Computed values

We ran r2SCAN+rVV10 on the reaction SiCl2(g) + H* → SiHCl2* (insertion in a surface bond) at a surface Si atom on H-passivated Si(001)-(2×1) with −3.0% biaxial in-plane strain (2.22 nm² cell) and found that its Si-Si distance at the transition state (a bond that the reaction forms) is 2.34 Å, its Si-H distance at the transition state (a bond that the reaction forms) is 1.65 Å, its Si-H distance at the transition state (a bond that the reaction breaks) is 1.88 Å and its lower bound on the transition state's imaginary frequency is 399 cm-1.